Rh4CoNi4 (I4/mmm, No. 139), (110) surface plane, 10.8 Å film by r2SCAN (remark: doubtful) → work function Φ 4.94 eV
Cu2HgSiS2Se2 (C2, No. 5) by HISS → calculated largest energy gap near the Fermi level 1.645 eV, calculated highest occupied to lowest unoccupied eigenvalue gap 1.645 eV
Ti2TaMn (P4/mmm), (110) surface, 16.8 Å film by PBEsol → surface energy per unit area 2.38 J/m2
AgCu4 (C2/m, No. 12), (001) surface plane, 12.4 Å film by MS1 (remark: doubtful) → DOS within ~0.2 eV of EF 0.334 states/eV per atom
CoOsF6 (R-3, No. 148), (11-20) surface plane, 13.0 Å film by HSE06 → largest atomic spin magnetic moment 2.732 μ_B
TlSe-type KInS2, (100) surface plane, 15.4 Å film by HSE06 → IP 6.73 eV
Sr2Ir3AgSn4 (P-4m2) by rev-vdW-DF2 → DOS within ~0.4 eV of EF 0.612 states/eV per atom
PtSn2 (P21/c, No. 14), (010) surface plane, 13.1 Å film by PBEsol → DOS within ~0.2 eV of EF 0.411 states/eV per atom